Computed values

Crystal, Case, Theory, Remark, "Transition-state energy relative to that on the clean surface, both referenced to the gas phase [eV]"
reaction HCOOH* → HCO* + OH* on Ru(10-15) precovered with 1.2 dmbd per nm², "1.69 nm² cell, dmbd: 2,3-dimethylbutadiene", r2SCAN+rVV10//rev-vdW-DF2, the same calculation in rev-vdW-DF2 missed its lab check on clean surfaces' barriers; the clean surface's cell may differ in width, -0.02
"Ir(acac)3* -> Ir(CH₃C(O)CC(CH₃)O)(acac)2* + H* on Ir(211), NH precoverage 5.5 per nm²", "1.82 nm² cell, acac: acetylacetonate", RPBE//rev-vdW-DF2, "the layer rearranges into a higher form than its reference, and a lower one may exist; the search may have missed a lower arrangement of the layer", 1.55